amorphous form of InGaZnO4, O atom (neighbours Zn at 2.10 Å (which has 4 O), In at 2.11 Å (4 O), In at 2.28 Å (5 O), In at 2.42 Å (5 O); 2.45 Å from the defect) at an O vacancy (charge 0; the missing O was bonded to 3 In; nearest metals In at 1.7 Å, In at 1.8 Å, In at 2.1 Å, Zn at 3.1 Å and In at 3.2 Å) by LAK with a full core hole on r²SCAN geometries (remark: such values missed their lab check; a learned potential made the glass) -> change in oxygen K-edge X-ray absorption onset energy from that of the same atom without the defect -0.42 eV, O K-edge absorption centroid shift relative to the same atom without the defect -0.44 eV